DFT results

When BaAgGe in P4/nmm is calculated with WC, the density of states within about 0.2 eV of the Fermi level is 0.740 states/eV per atom. When Nb$_3$W$_5$ in Pm, No. 6 is calculated with MACE-MPA-0 (machine-learned potential), the shear modulus (Hill average) is 64.04 GPa, the Young's modulus (Hill average) is 176.6 GPa, the Poisson's ratio (Hill average) is 0.379, the longitudinal speed of sound in a polycrystal is 4.745 km/s, the transverse speed of sound in a polycrystal is 2.094 km/s and the elastic Debye temperature is 273.6 K. We ran PBEsol on CaAuCsTe$_2$ in Cmme, No. 67 and found that its volume is 38 Å³/atom. We ran r2SCAN on BaSrSc2Te6 in Cm (remark: doubtful) and found that its electron effective mass is 0.84 m_e.